Calculated properties

- Cu4Hf3Sn4 (space group I-42m): DFT (r2SCAN) real part ε1 of the complex permittivity for 633 nm light 5.1, optical dielectric constant (imaginary part, 633 nm) 23
- Ga4In (space group I4/mmm): DFT (r2SCAN) real part ε1 of the complex permittivity for 633 nm light -34, optical dielectric constant (imaginary part, 633 nm) 48
- La2PdAu4Ga3 (space group P-4m2): DFT (r2SCAN) real part ε1 of the complex permittivity for 633 nm light -5.3, optical dielectric constant (imaginary part, 633 nm) 13
- MoTa (space group P4/nmm): DFT (r2SCAN) real part ε1 of the complex permittivity for 633 nm light 0.65, optical dielectric constant (imaginary part, 633 nm) 26